| crystal | method | remark | E_diss at 0 K [eV] |
|---|---|---|---|
| GeCl3(O2CH)⁺ → Cl⁺ + GeCl2(O2CH) in the gas phase | ωB97M-V//ωB97X-D3(BJ) | not checked against measurements | 6.30 |